Calculated properties

Calculations on a surface O atom (bonded to 2 Zn, and to Al of the adsorbate; 0.2 Å above the adsorbate-free surface's top heavy atom) beside the adsorbed product of the step O-H* + AlMe2(OiPr) → O-AlMe(OiPr)* + CH4 on hydroxylated wz-ZnO(0001) (5.6 μ-OH nm⁻²) (coverage 0.92 per nm²) with r2SCAN ΔSCF on r2SCAN+rVV10 geometries (remark: its lab check passed, but had no case like this; the slab has an unscreened polarization field; the slab's own field lowers the top's lines by roughly 0.2 eV against the substrate's; the product may have lower forms) yield an O 1s binding energy (referenced to the vacuum level of the adsorbate-free surface, calibrated to one measured line) of 532.40 eV, an O 1s binding energy shift relative to the substrate peak of -0.87 eV and an initial-state O 1s chemical shift referenced to the substrate signal of -1.26 eV.
Calculations on the (Sc_Mg + V_Mg) complex in MgO (Fm-3m) (charge 0, spin 1/2, about Cs symmetry, nucleus: O with 5 Mg at 2.00 to 2.06 Å, 3.06 Å from the atom with the most spin, mean of 2 alike) with r2SCAN on HSE06 geometries (remark: HSE06, which gave the structure, may spread the hole too far) yield an oxygen-17 quadrupole coupling constant (QCC) of 0.94 MHz and a Voronoi spin population of the atom of 0.056 electrons.
With r2SCAN molecular dynamics, we obtain for the recoil ejection of H2O from the surface of hydroxylated α-cristobalite SiO2(101) (4.9 OH/nm², as single silanols) with 0.6 HCl/nm² added (kick along the outward normal to the group H2O as a whole, which has no covalent bonds to the surface and whose O lies 0.34 Å below the highest atom, 1.63 nm² cell at 0 K) (remark: not checked against measurements; may be off, as the trajectory didn't conserve energy well) an estimated outward translational kinetic energy of emitted H2O far from the surface, given a recoil of 0.7042 eV of 0.02 eV.
With LAK ΔSCF on r2SCAN geometries, we obtain for an O atom (neighbours Ga at 1.94 Å (which has 4 O), Zn at 2.06 Å (4 O), In at 2.20 Å (5 O), In at 2.40 Å (5 O); 2.63 Å from the defect) at an O vacancy (charge +2; the missing O was bonded to 3 In; nearest metals In at 2.2 Å, In at 2.5 Å, In at 3.1 Å, Ga at 3.5 Å and In at 3.5 Å) in a-In–Ga–Zn–O with cation ratio In:Ga:Zn = 3:1:1 (remark: not checked against measurements; a learned potential made the glass; without the cell's charged background, about 0.2 eV higher per unit of positive charge) a core-electron binding energy shift ΔCEBE of O 1s from the O mean in the defect-free film of 0.63 eV.
With DD-PBE0 on HSE06 geometries, we obtain for N on O's site next to N on O's site in hexagonal La2O3 (P-3m1) (charge -1, spin 1/2, on the O site with 6 La at a mean 2.73 Å and the O site with 4 La at a mean 2.39 Å, about Cs symmetry, nucleus: La with 6 O at 2.35 to 2.74 Å and 1 N at 2.74 Å, 2.74 Å from the atom with the most spin, mean of 2 alike) (remark: this charge is never the stable one; the isotropic part lacks core polarization) an isotropic part of the ¹³⁹La hyperfine tensor of 22.3 MHz and a ¹³⁹La dipolar hyperfine term A_dip (A∥ = A_iso + 2A_dip) of 14.0 MHz.
Calculations on interstitial N in HfZrO4 (Pc) (net spin 0 μB at charge +5 and 1 μB at charge +4, in a metastable form at charge +4) with DD-r2SCAN (remark: one charge is never the lowest (negative U); an unsure charge correction; a lower structure may be missing; the host also self-traps holes; such values missed their lab check) yield an E_opt (vertical), hole photoionization to the valence band from charge +5 of 5.51 eV.
Calculations on the reaction SiH4(g) → SiH3* + H* (dissociative adsorption; SiH3 goes to the Ge atom and H to the B atom) at the two atoms of one dimer (bare Ge and bare B) on clean Ge(001)-(2×1) (2.56 nm² cell) with r2SCAN+rVV10 (remark: this method missed its lab check on barriers; a higher saddle may lie on the way; the saddle covers only a later part of the step; the saddle covers only part of the step) yield an E_a,rev of 1.20 eV.
Calculations on SiGe (F-43m) with O on 6.25% of the Si sites (1.5×10²¹ cm⁻³) (ordered alloy, periodic array of neutral dopants, at the undoped r2SCAN lattice, site symmetry mm2, no spin-orbit coupling) with TASK on r2SCAN geometries (remark: not checked against measurements; the host is distorted throughout the cell; another form is close in energy, and other methods may prefer it) yield a position of the L conduction-band minimum relative to E_c before doping of 0.541 eV.
With r2SCAN, we obtain for the 11 O atoms (those within 4 Å of the defect) at an O vacancy (charge 0; the missing O was bonded to 1 In and 2 Ga; nearest metals Ga at 1.5 Å, In at 1.9 Å, Ga at 2.2 Å, Ga at 3.4 Å and Ga at 3.5 Å) in a-In–Ga–Zn–O with cation ratio In:Ga:Zn = 3:2:1 (remark: not checked against measurements; a learned potential made the glass) a mean initial-state chemical shift in O 1s binding energy with respect to the same sites in the defect-free host of 0.01 eV.
With rev-vdW-DF2, we obtain for dissociation of adsorbed CuI into Cu and I on the Al-terminated (001) surface of θ-CuAl2 at a precoverage of 21.9 Cu per nm² (1.46 nm² cell) (remark: this method puts whole depositions too far uphill; the surface itself rearranges; the layer rearranges into a lower form than its reference; an adsorbed state may be short-lived; it may split as it lands; the layer has a lower arrangement that the search missed; the layer is metastable; the products may have a lower form, or attract) a ΔE_rxn (species adsorbed separately) of 0.78 eV.
Calculations on the NH2(a) + O(a) → NH(a) + OH(a) step on the Si termination of HfSi(210) (axis lengths b < c < a) with r2SCAN+rVV10//rev-vdW-DF2 (remark: the same calculation in rev-vdW-DF2 missed its lab check) yield a ΔE‡ from the separately adsorbed reactants of 1.34 eV.
Calculations on Br-terminated Si(100)-(2×1), one Br per dimer atom, after substituting F for 3.4 Br per nm² (1.18 nm² cell) with RPBE//r2SCAN+rVV10 (remark: r2SCAN+rVV10 missed its lab check on level shifts) yield a vacuum level shift relative to the unmodified surface, referenced to the electrostatic potential deep in the slab of 0.33 eV.
With HSE06, we obtain for the (Be_B + Be_B) complex in h-BN (P63/mmc) (at the measured lattice, charge -1, spin 1/2, about C2 symmetry, nucleus: B with 3 N at 1.41 to 1.47 Å, 2.86 Å from the atom with the most spin, mean of 2 alike) (remark: in a test radical the isotropic part was over 25% off the all-electron value) a ¹¹B isotropic HFCC of -2.99 MHz and a b(¹¹B) (A∥ = a + 2b) of 0.57 MHz.
With harmonic transition-state theory on optB88-vdW//rev-vdW-DF2, we obtain for the reaction AlCl* → Al* + Cl* on Al/Cu-terminated η2-CuAl(001) (axes b < c < a) (remark: the same calculation in rev-vdW-DF2 missed its lab check on barriers) a log10(k_1/s⁻¹), forward step, T = 200 °C of 9.5, a log10(k_1/s⁻¹), forward step, T = 300 °C of 10.0, a log10(k_1/s⁻¹), forward step, T = 400 °C of 10.4, a common logarithm of the rate constant of the back reaction in s⁻¹ per site, at 300 °C and unit coverages of 8.4 and a log10 of the reactive sticking coefficient at 300 °C of 0.0.
With r2SCAN+rVV10 + spin-orbit coupling, we obtain for interstitial Te inside the layer in free-standing monolayer 2H-MoTe2 (remark: the same atoms are lower as another defect; such values missed their lab check) a (0/+) thermodynamic transition level above the valence band edge of 0.19 eV.
With r2SCAN, we obtain for Hf on In's site in zinc-blende InP (F-43m) (in its lowest form at each charge) a principal value of the isotropic elastic dipole tensor, P, for q = +1 and E_F = E_VBM (positive = expansive) of 0.9 eV.
Calculations on the gas-phase conversion of Ta(CH3)3Cl2 to Ta(CH3S)(CH3)2Cl2 via protonolysis by CH3SH with release of CH4 with ωB97X-D3(BJ) yield a d(Ta–S) of the new bond in the first product of 2.36 Å, a MBO(Ta–S) for the new bond in the first product of 1.22, a Hirshfeld charge of Ta in the first product of 0.62 e, a H–C internuclear separation for the new bond in the second-listed product of 1.10 Å and a Mayer bond order between the newly bonded H and C atoms in the second product of 1.00.
With HSE06 on r2SCAN geometries, we obtain for an isolated Rh atom dissolved in a-SiOₓ of composition x = 1.5 (charge 0, mean over cells' lowest sites) (remark: not checked against measurements; the glass is a bond-switching model; the glass settled further in some cells) a solution energy relative to an isolated Rh atom of -3.08 eV.
Calculations on gaseous Fe(C17H23)2 (C17H23 has SMILES Cc1ccc(C)[c-]2c(C(C)C)cc(C(C)C)c12) (from the crystal with space group P-1, 4 formula units per primitive cell) with r2SCAN on an unrelaxed geometry taken from a crystal yield an E(S = 1) − E(S = 0) of 93 kJ/mol and an E(S = 2) − E(S = 0) of 194 kJ/mol.
Calculations on acid attack by aqueous H3O⁺ on the silicon nitride model cluster Si(NH2)3-NH2 with hydrolysis of its Si–N bond (6 further explicit waters, etchant at 1 mol/L, associative path) with ωB97M-V/C-PCM//B3LYP-D4 (remark: this method missed its lab check) yield a G(reactant complex) − G(separated reactants) at 25 °C of -25.8 kJ/mol, a ΔG of TS1 for Si-O bond formation at 25 °C with respect to the separate reactants of -1.5 kJ/mol, a ΔG for forming the first intermediate, an adduct, from the separate reactants at 25 °C of -23.0 kJ/mol, a relative free energy at 25 °C of the adduct formed as the second intermediate, with the sum of the isolated reactants set to zero of -7.5 kJ/mol, a free energy of adduct intermediate IM3 with respect to the isolated reactants at 25 °C of -84.4 kJ/mol and a ΔG(isolated reactants → Si–N cleavage TS4) at 25 °C of -57.3 kJ/mol.
Calculations on a Mn_Al center in ScAl7N8 (Cm) (an ordered alloy, on the 2a site with 4 N neighbours at a mean 1.91 Å, in the growth that favours it most, with chemical potentials relative to the elements of -0.43 eV for Mn and -2.23 eV for Al) with r2SCAN with HSE06 band edges (remark: the host itself is unstable; the chemical potentials are unsure; not checked against measurements) yield a formation energy in the +2 charge state with the Fermi level at the valence band maximum of -1.92 eV, a formation energy in the +1 charge state with the Fermi level at the valence band maximum of -0.73 eV, a formation energy in the 0 charge state with the Fermi level at the valence band maximum of 1.21 eV, a formation energy in the -1 charge state with the Fermi level at the valence band maximum of 3.71 eV, a formation energy in the -2 charge state with the Fermi level at the valence band maximum of 9.28 eV and an energy of defect formation with the Fermi level at the gap centre of 1.03 eV.
Calculations on an O atom (neighbours Ga at 2.03 Å (which has 6 O), In at 2.06 Å (6 O), In at 2.14 Å (6 O), In at 2.65 Å (6 O)) in amorphous In-Ga mixed oxide with a molar In-to-Ga ratio of 2:1 (defect-free, quenched sample 3, 1 eV broadening, energy scale calibrated to ZnO's measured peak) with r2SCAN with a full core hole (remark: not checked against measurements; a learned potential made the glass) yield a maximum cross-section σ_max of the 1st of 3 O K-edge absorption peaks of 0.72 Mb, an oxygen K-edge photoabsorption cross section at peak 2 of 3 of 0.80 Mb and a maximum cross-section of the 3rd of 3 peaks in the O K-edge absorption spectrum of 1.00 Mb.
With HSE06, we obtain for Cl_ad on free-standing ML SnO (remark: one charge is never the lowest in HSE06 (negative U); such values missed their lab check) a (0/+) thermodynamic transition level above the valence band edge of 1.95 eV, a (0/+) thermodynamic transition level below the conduction band edge of 2.04 eV, a position of the +1/0 defect transition level relative to E_vac of -4.15 eV, a (-/0) thermodynamic transition level above the valence band edge of 1.33 eV, a (-/0) thermodynamic transition level below the conduction band edge of 2.66 eV and a position of the 0/-1 defect transition level relative to E_vac of -4.77 eV.
Calculations on the bond scission of adsorbed Al(CH3)3Cl that gives Al(CH3)3* and Cl* on rhodium (100) with RPBE//rev-vdW-DF2 (remark: further bonds break past the saddle) yield an activation energy from the adsorbed reactant of 0.44 eV.
With HSE06, we obtain for the (Fe_Ga + F_i) complex in wurtzite GaN (P63mc) (charge -1, spin 5/2, about Cs symmetry, nucleus: Ga with 4 N at 1.94 to 1.96 Å, 3.2 Å from the atom with the most spin, mean of 3 alike) (remark: the isotropic part lacks core polarization) a ⁶⁹Ga principal hyperfine coupling constant (smallest in magnitude) of 5.50 MHz, an intermediate-magnitude principal value of the ⁶⁹Ga hyperfine tensor of 6.23 MHz and a gallium-69 hyperfine parameter along the principal axis of strongest coupling of 8.57 MHz.
Calculations on the reaction Mo(CH2CHCH2)Cp(CO)2* → MoCp(CO)2* + CH2CHCH2* on Mo(110) precovered with 9.1 CO per nm² (1.75 nm² cell) with r2SCAN+rVV10//rev-vdW-DF2 (remark: the same calculation in rev-vdW-DF2 missed its lab check on clean surfaces' barriers; the barrier may be far too high, as the path may not begin at the reactant's lowest pose; any barrier to entering the layer is left out) yield an E_a,app (from the gas-phase reactant) of -2.30 eV.
Calculations on the hafnium recoil atom in HfO2 (monoclinic baddeleyite structure, axes a < b < c, β = 99°, bonded to 7 O, 192-atom cell at 0 K, kicked along [-0.66 0.46 -1], 10° from pointing at a bonded neighbour, on a line that passes 0.4 Å from the O atom 2.2 Å ahead, one trajectory after a recoil of 61.6 eV) with RPBE on r2SCAN geometries (remark: not checked against measurements) yield an excess potential energy ΔE_pot over the pristine lattice at the trajectory's highest-energy snapshot of 44.58 eV.
Calculations on the (Hf_Al + V_Al) complex in wurtzite AlN (P63mc) (charge 0, spin 1, about Cs symmetry, nucleus: Al with 4 N at 1.87 to 1.89 Å, 1.87 Å from the atom with the most spin, mean of 2 alike, the lower in isotropic coupling's size of 2 such) with HSE06 (remark: the sign means little, as η is near 1) yield a ²⁷Al quadrupolar coupling constant of -3.04 MHz and an EFG asymmetry parameter η of 0.93.
With transition-state theory with Eckart tunneling on PBE0-D3(BJ)//ωB97X-D3(BJ), we obtain for the gas-phase abstraction Rh(C2H4)2(acac) + NH2 → Rh(CH3C(O)CHC(CH2)O)(C2H4)2 + NH3 (acac: acetylacetonate) (remark: not checked against measurements) a common logarithm of the high-pressure limiting rate coefficient in cm³ molecule⁻¹ s⁻¹ at 100 °C of -14.2, a common logarithm of the high-pressure limiting rate coefficient in cm³ molecule⁻¹ s⁻¹ at 200 °C of -14.0, a common logarithm of the high-pressure limiting rate coefficient in cm³ molecule⁻¹ s⁻¹ at 300 °C of -13.8 and a common logarithm of the high-pressure limiting rate coefficient in cm³ molecule⁻¹ s⁻¹ at 400 °C of -13.7.
With HSE06 on r2SCAN geometries, we obtain for a Zn atom (bonded to 4 O; 3.32 Å from the defect) at an O vacancy holding one H (charge -1; as H on metal; the missing O was bonded to 1 Ga and 2 Zn; nearest metals Zn at 1.4 Å, Ga at 1.6 Å, Zn at 2.3 Å, Zn at 3.2 Å and Zn at 3.3 Å) in amorphous Ga-Zn mixed oxide with a molar Ga-to-Zn ratio of 1:2 (remark: such values missed their lab check; a learned potential made the glass; metals trap two of the electrons, and in HSE06 such forms are almost never as stable as charge +1; the sign means little, as η is near 1) a C_Q (e²qQ/h) of ⁶⁷Zn of -18.8 MHz.
With PBE0-D3(BJ) on r2SCAN+rVV10 geometries, we obtain for one NH3 molecule in amorphous GeS2 (remark: not checked against measurements; a learned potential made the glass) an energy of solution at the energetically preferred site (w.r.t. the free gas, negative means bound, median of 5 model cells) of -1.31 eV.
Calculations on the etch step (*C)2CH2 + H(g) → (*C)CH3 + *C• (H• breaking the C-C back bond; once the site has reacted with 1 H2) on H-terminated diamond(111) with one H per top C atom (0.88 nm² cell) with transition-state theory on RPBE//r2SCAN+rVV10 (remark: r2SCAN+rVV10 missed its lab check on barriers; semilocal DFT tends to lower or remove radicals' barriers) yield a log10 of the rate of passing over the activation barrier in s⁻¹ per available site, gas reactant at 1 Torr, 25 °C of -12.3, a log10 of the rate of passing over the activation barrier in s⁻¹ per available site, gas reactant at 1 Torr, 250 °C of -4.9 and a log10 of the rate of passing over the activation barrier in s⁻¹ per available site, gas reactant at 1 Torr, 600 °C of -0.9.